First-principles data

According to HSE06 on r2SCAN geometries, a Ga atom (bonded to 4 O; 3.36 Å from the defect) at an O vacancy with one H 2.5 Å away (charge -1; as H on metal; the missing O was bonded to 1 In and 2 Zn; the metals nearest to the vacant site are Zn at 1.2 Å, In at 1.9 Å, Zn at 2.8 Å, Ga at 3.1 Å and Ga at 3.4 Å) in low-density a-InGaZnO₄ model with ρ = 5.24 g·cm⁻³ (remark: such values missed their lab check; a learned potential made the glass; metals trap two of the electrons, and in HSE06 such forms are almost never as stable as charge +1) has a ⁷¹Ga quadrupolar coupling constant C_Q of 7.6 MHz.

According to LAK on r2SCAN geometries, a Ga atom (bonded to 4 O; 3.26 Å from the defect) at an O vacancy holding one H (charge +1; as H on metal; the missing O was bonded to 1 Ga and 2 Zn; nearest metals Ga at 1.8 Å, Zn at 1.9 Å, Zn at 2.1 Å, Zn at 2.9 Å and Ga at 3.3 Å) in In-Ga-Zn oxide (amorphous, 2:1:3 metal atomic ratio) (remark: such values missed their lab check; a learned potential made the glass) has a ⁷¹Ga quadrupolar coupling constant C_Q of 9.4 MHz.

At the HSE06 on r2SCAN geometries level, a Ga atom (bonded to 4 O; 3.92 Å from the defect) at an O vacancy (charge 0; the missing O was bonded to 4 Zn; nearest metals Zn at 1.6 Å, Zn at 1.8 Å, Zn at 1.8 Å, Zn at 2.9 Å and Zn at 3.1 Å) in In-Ga-Zn oxide (amorphous, 1:3:6 metal atomic ratio) (remark: such values missed their lab check; a learned potential made the glass; the sign means little, as η is near 1) shows a ⁷¹Ga quadrupolar coupling constant C_Q of -9.9 MHz.

At the LAK on r2SCAN geometries level, a Ga atom (bonded to 4 O at 1.85 to 1.91 Å) in amorphous In-Ga mixed oxide with a molar In-to-Ga ratio of 2:1 (sample 5, generated by quenching, no defect introduced) (remark: such values missed their lab check; a learned potential made the glass) shows a ⁷¹Ga quadrupolar coupling constant C_Q of -16.6 MHz.

According to HSE06 on r2SCAN geometries, a Ga atom (bonded to 4 O; 2.43 Å from the defect) at an O vacancy (charge 0; the missing O was bonded to 3 Ga; nearest metals Ga at 1.4 Å, Ga at 1.7 Å, Ga at 2.4 Å, Ga at 3.5 Å and In at 3.6 Å) in In-Ga-Zn oxide (amorphous, 1:4:1 metal atomic ratio) (remark: such values missed their lab check; a learned potential made the glass) has a ⁷¹Ga quadrupolar coupling constant C_Q of 27.1 MHz.

At the LAK on r2SCAN geometries level, a Ga atom (bonded to 6 O at 1.87 to 2.07 Å) in am-Ga₂O₃ (sample 6, generated by quenching, no defect introduced) (remark: such values missed their lab check; a learned potential made the glass) shows a ⁷¹Ga quadrupolar coupling constant C_Q of -11.6 MHz.

At the HSE06 on r2SCAN geometries level, a Ga atom (with a share of the trapped electrons; neighbours O at 1.91, 1.96 and 2.01 Å; nearest metal In at 2.78 Å; 1.56 Å from the defect) at an O vacancy with one H 2.2 Å away (charge -1; as H on metal; the missing O was bonded to 3 In and 1 Ga; the metals nearest to the vacant site are Ga at 1.6 Å, In at 2.2 Å, In at 2.5 Å, In at 2.5 Å and Ga at 3.4 Å) in In-Ga-Zn oxide (amorphous, 2:1:2 metal atomic ratio) (remark: such values missed their lab check; a learned potential made the glass; it may ionize in a larger cell; metals trap two of the electrons, and in HSE06 such forms are almost never as stable as charge +1) shows a ⁷¹Ga quadrupolar coupling constant C_Q of -25.3 MHz and an EFG tensor asymmetry of 0.22.

At the r2SCAN level, a Ga atom (bonded to 5 O; 3.65 Å from the defect) at an O vacancy (charge +2; the missing O was bonded to 2 Ga; nearest metals Ga at 1.9 Å, Ga at 2.7 Å, Ga at 2.8 Å, In at 2.8 Å and Ga at 3.1 Å) in amorphous In-Ga mixed oxide with a molar In-to-Ga ratio of 1:2 (remark: such values missed their lab check; a learned potential made the glass) shows a ⁷¹Ga quadrupolar coupling constant C_Q of 20.7 MHz and an EFG tensor asymmetry of 0.49.